With r²SCAN ΔSCF on r²SCAN+rVV10 geometries, we obtain for an O atom (bonded to C, and to Hf of the surface) of intact adsorbed MeCHO on hydroxylated monoclinic HfO2 (-111) facet with 2.3 terminal OH and 2.3 μ-OH groups per nm² (areal coverage of 0.76 per square nanometer) (remark: not checked against measurements; a bond of the surface opens) a core-level O 1s binding-energy shift (relative to O bonded to C in gaseous MeCHO) of -2.76 eV, an initial-state part of the O 1s shift (relative to O bonded to C in gaseous MeCHO) of -0.63 eV and a final-state (screening) part of the O 1s shift (relative to O bonded to C in gaseous MeCHO) of -2.13 eV.